DFT results

- H-covered 4H-SiC(0001) with bilayer steps, apart from the reacting sites, reaction SiH4(g) → SiH3* + H* (dissociative adsorption; SiH3 goes to the C atom and H to the Si atom) at an atom of a step's edge and a top atom bonded to it (bare C and bare Si), 2.62 nm² cell: r2SCAN+rVV10 zero-point correction to the activation barrier (from the adsorbed state) 0.01 eV, zero-point correction to the transition-state energy (relative to the separated reactants) 0.07 eV, zero-point correction to the adsorption energy before reaction 0.06 eV, zero-point correction to the reaction energy (from the separated reactants to the product) 0.13 eV
- hydroxylated monoclinic-phase ZrO₂ (001), bridging OH site density 7.5 per nm², reaction O-H* + Zr(NEtMe)4 → O-Zr(NEtMe)3* + HNEtMe (first ligand exchange), 1.07 nm² cell: r2SCAN+rVV10 (remark: crowded by its periodic images) zero-point correction to the activation barrier (from the adsorbed state) -0.08 eV, zero-point correction to the transition-state energy (relative to the separated reactants) -0.07 eV
- monolayer MoS2, with one top S in 16 missing, etch step SF6(g) → F (on 3 Mo) + SF5 (near the surface, with no covalent bond to it), where the SF5 is held as an anion (SF6 breaking its S-F bond), 1.40 nm² cell: r2SCAN+rVV10 zero-point correction to the activation barrier (from the adsorbed state) -0.11 eV, zero-point correction to the transition-state energy (relative to the separated reactants) -0.10 eV, zero-point correction to the adsorption energy before reaction 0.01 eV, zero-point correction to the reaction energy (from the separated reactants to the product) -0.14 eV
- hydroxylated α-Al2O3(0001), with 15.3 bridging OH per nm², reaction O-SiMe3* + H2O → O-H* + SiMe3(OH) (inhibitor's displacement; following O-H* + SiMe3(NMe2) → O-SiMe3* + HNMe2; the grafted Si is bonded to one O of the surface), 1.37 nm² cell: r2SCAN+rVV10 (remark: other bonds change too; the saddle covers only part of the step) zero-point correction to the activation barrier (from the adsorbed state) -0.06 eV, zero-point correction to the transition-state energy (relative to the separated reactants) 0.04 eV
- otherwise H-covered Si(001)-2×1, reaction Cl* + H* → HCl(g) (recombinative desorption; both atoms leave one Si atom) with both atoms from the first of two neighbouring top atoms that aren't dimerised (SiH-Cl and SiH-H), 2.36 nm² cell: r2SCAN+rVV10 zero-point correction to the activation barrier -0.12 eV, zero-point correction to the reaction energy (to the separated products) -0.08 eV
- Pt(111) with 8.4 F/nm² on the terrace, etch step *PtF3 + *F → PtF4(g) (the Pt is an adatom, and takes F from the terrace), 1.07 nm² cell: r2SCAN+rVV10 (remark: its electronic state is in doubt) zero-point correction to the activation barrier -0.01 eV
- Cu₂O(100) model of the Cu native oxide, with 5.6 bridging OH sites per nm², reaction C6H11O* + H* → C6H12O at a full inhibitor layer of 3-hexyne (bound by hexyne + H* → C6H11*; 2.8 per nm²), 1.43 nm² cell: r2SCAN+rVV10 zero-point correction to the activation barrier -0.07 eV
- hydroxylated α-cristobalite SiO₂(101) with 4.9 single silanols per nm², reaction O-SiMe3* + NH3 → O-H* + SiMe3(NH2) (inhibitor's displacement; following O-H* + SiMe3(NMe2) → O-SiMe3* + HNMe2; the grafted Si is bonded to one O of the surface), 1.63 nm² cell: r2SCAN+rVV10 zero-point correction to the activation barrier (from the adsorbed state) 0.04 eV, zero-point correction to the transition-state energy (relative to the separated reactants) 0.15 eV, zero-point correction to the adsorption energy before reaction 0.10 eV, zero-point correction to the reaction energy (from the separated reactants to the separated products) -0.01 eV
- H/Si₀.₅Ge₀.₅(100)-(2×1) at a coverage of one H on each dimer atom, etch step (*Ge)(*GeH)(*Si)Si(OH) + H2O(g) → (*Ge)(*GeH)Si(OH)2 + *SiH (H2O breaking the Si-Si back bond), at the Si that starts bonded to O at 1.66, Si at 2.36, Ge at 2.40 and Ge at 2.47 Å, whose 2.36 Å bond breaks, 1.22 nm² cell: r2SCAN+rVV10 (remark: one random arrangement of the alloy) zero-point correction to the activation barrier (from the adsorbed state) -0.05 eV, zero-point correction to the transition-state energy (relative to the separated reactants) 0.03 eV, zero-point correction to the adsorption energy before reaction 0.08 eV, zero-point correction to the reaction energy (from the separated reactants to the product) 0.02 eV
- clean Ru(0001), etch step SF6(g) → 3 F (each on 1 Ru) + SF3 (near the surface, with no covalent bond to it), where the SF3 is held as a cation (SF6 breaking its S-F bond), 1.01 nm² cell: r2SCAN+rVV10 zero-point correction to the activation barrier (from the adsorbed state) -0.12 eV, zero-point correction to the transition-state energy (relative to the separated reactants) -0.12 eV, zero-point correction to the adsorption energy before reaction 0 eV, zero-point correction to the reaction energy (from the separated reactants to the product) -0.16 eV
- H-covered AlN(000-1), reaction SiH4(g) + H* → SiH3* + H2(g) (exchange with a surface group; the molecule's H atom bonds to the surface group's H atom, and the rest of the molecule stays on the surface) at a surface N atom, H on three top atoms in four, 1.00 nm² cell: r2SCAN+rVV10 zero-point correction to the activation barrier (from the adsorbed state) -0.12 eV, zero-point correction to the transition-state energy (relative to the separated reactants) -0.07 eV, zero-point correction to the adsorption energy before reaction 0.05 eV, zero-point correction to the reaction energy (from the separated reactants to the separated products) -0.15 eV
- Mo(110) with 3.6 F/nm² on the terrace, etch step *MoF3 + *F → MoF4(g) (the Mo is an adatom, and takes F from the terrace), 1.12 nm² cell: r2SCAN+rVV10 (remark: a structure isn't fully relaxed) zero-point correction to the activation barrier -0.01 eV
- adsorbate-free m-HfO₂(1̄11), ligand transfer O* + SO2Cl2 → O-SO2Cl* + Cl*, which hands Cl to a top Hf atom (originally bonded to 6 O), 1.31 nm² cell: r2SCAN+rVV10 zero-point correction to the activation barrier (from the adsorbed state) -0.01 eV, zero-point correction to the transition-state energy (relative to the separated reactants) 0.02 eV, zero-point correction to the adsorption energy before reaction 0.04 eV
- clean InP (110), reaction Zn(CH3)2(g) → ZnCH3* + CH3* (dissociative adsorption; ZnCH3 goes to the P atom and CH3 to the In atom) at two top atoms that surface each other across a trough (bare In and bare P), 1.47 nm² cell: r2SCAN+rVV10 zero-point correction to the activation barrier (from the adsorbed state) 0.00 eV, zero-point correction to the transition-state energy (relative to the separated reactants) 0.01 eV, zero-point correction to the adsorption energy before reaction 0.01 eV, zero-point correction to the reaction energy (from the separated reactants to the product) 0.04 eV
- monolayer h-BN, etch step F2(g) → F (near the surface, with no covalent bond to it) + F (on 1 B) (F2 breaking its F-F bond), 1.35 nm² cell: r2SCAN+rVV10 zero-point correction to the activation barrier (from the adsorbed state) -0.04 eV, zero-point correction to the transition-state energy (relative to the separated reactants) -0.03 eV, zero-point correction to the adsorption energy before reaction 0.01 eV
- (0001) face of beta-Si₃N₄ carrying 6.0 OH and 6.0 NH groups per square nanometer, etch step (*N)2(*NH)SiF + H2O(g) → (*N)2SiF(OH)···*NH2 (H2O adding across the Si-N back bond (to *NH)), 1.50 nm² cell: r2SCAN+rVV10 (remark: the surface is metastable, as it has a lower form) zero-point correction to the activation barrier (from the adsorbed state) -0.09 eV, zero-point correction to the transition-state energy (relative to the separated reactants) 0.00 eV, zero-point correction to the adsorption energy before reaction 0.09 eV, zero-point correction to the reaction energy (from the separated reactants to the product) 0.16 eV
- otherwise H-covered GaN(0001), reaction CH3* + H* → CH4(g) (recombinative desorption) at two neighbouring top atoms (Al-CH3 and Ga-H), H on three top atoms in four, 1.05 nm² cell: r2SCAN+rVV10 zero-point correction to the activation barrier -0.07 eV, zero-point correction to the reaction energy (to the separated products) 0.02 eV
- strained Si(001)-2x1:Cl (−1.5% in-plane, negative for compression), reaction Sn (second layer) + Si (top layer) → Sn (top layer) + Si (second layer) (direct exchange between the top two layers; the two bonded atoms swap places directly, with no adatom or vacancy to help), 2.29 nm² cell: r2SCAN+rVV10 zero-point correction to the activation barrier -0.07 eV, zero-point correction to the reaction energy -0.01 eV
- bare monoclinic WO3(001), etch step COF2(g) → COF (on 1 O) + F (on 1 W) (COF2 breaking its C-F bond), 1.08 nm² cell: r2SCAN+rVV10 zero-point correction to the activation barrier (from the adsorbed state) -0.04 eV, zero-point correction to the transition-state energy (relative to the separated reactants) 0.01 eV, zero-point correction to the adsorption energy before reaction 0.05 eV, zero-point correction to the reaction energy (from the separated reactants to the product) 0.05 eV
- Ge(111):Cl with one Cl per top Ge, etch step (*Ge)3GeCl + H(g) → (*Ge)2GeHCl + *Ge• (H• breaking the Ge-Ge back bond), 1.25 nm² cell: r2SCAN+rVV10 (remark: the saddle may be that of another motion) zero-point correction to the activation barrier (from the adsorbed state) 0.02 eV, zero-point correction to the transition-state energy (relative to the separated reactants) 0.05 eV
- clean InP (110), reaction N (adatom) + P (top layer) → N (top layer) + P (adatom) (an adatom's exchange into the top layer), 1.47 nm² cell: r2SCAN+rVV10 (remark: its electronic state is in doubt) zero-point correction to the activation barrier (from an intermediate) -0.04 eV
- CuCl(110) surface, ligand transfer Cl* + H(Me2amd) → Me2amd* + HCl (Me2amd = N,N'-dimethylacetamidinate), which hands Me2amd to a top Cu atom (originally bonded to 3 Cl), 1.60 nm² cell: r2SCAN+rVV10 (remark: the whole slab distorted, so it may not be the real surface) zero-point correction to the activation barrier (from the adsorbed state) -0.14 eV, zero-point correction to the transition-state energy (relative to the separated reactants) -0.12 eV, zero-point correction to the adsorption energy before reaction 0.01 eV
- RuAl(110) with 1.0 Cl per nm² on its terrace, etch step *Al + *Cl → AlCl(g) (the Al is an adatom, and takes Cl from the terrace), 1.00 nm² cell: r2SCAN+rVV10 (remark: r2SCAN+rVV10's magnetism here may be an artefact) zero-point correction to the activation barrier -0.02 eV, zero-point correction to the reaction energy (to the separated products) -0.05 eV
- clean Si(001)-(2×1) surface with one As substituted just below the reaction site, reaction SiH3CH3(g) → SiH2CH3* + H* (dissociative adsorption) at the two atoms of one dimer (bare Si and bare Si), 2.36 nm² cell: r2SCAN+rVV10 (remark: its electronic state is in doubt) zero-point correction to the activation barrier (from the adsorbed state) -0.02 eV, zero-point correction to the adsorption energy before reaction 0.03 eV